DFT results

| Compound | Space group | Case | Method | Result |
|---|---|---|---|---|
| Pt3AuPd2Cu6 | I4mm | +1.5% biaxial strain in the (100) plane | EAM (force field) | energy relative to the unstrained cell 2.183 meV/atom; mean in-plane stress, positive in tension 1.683 GPa |
| rhombohedral Ga3Mg2Mn | R-3m, No. 166 | - | r²SCAN+rVV10 | magnetic moment 0.00 μB/atom |